DFT results

Calculations on Mo6V3Nb2 (C2/m, #12) with r2SCAN yield an ε_2 at 0.5 eV excluding the intraband (Drude) term of 104, an ε_2 at 0.75 eV excluding the intraband (Drude) term of 61, an ε_2 at 1 eV excluding the intraband (Drude) term of 44, an ε_2 at 1.25 eV excluding the intraband (Drude) term of 38, an ε_2 at 1.5 eV excluding the intraband (Drude) term of 32 and an ε_2 at 2 eV excluding the intraband (Drude) term of 28.
Calculations on Ir2Ce3B2N3 (I4/mmm, #139) with r2SCAN yield an ε_2 at 0.5 eV excluding the intraband (Drude) term of 31, an ε_2 at 0.75 eV excluding the intraband (Drude) term of 24, an ε_2 at 1 eV excluding the intraband (Drude) term of 14, an ε_2 at 1.25 eV excluding the intraband (Drude) term of 12, an ε_2 at 1.5 eV excluding the intraband (Drude) term of 11 and an ε_2 at 2 eV excluding the intraband (Drude) term of 11.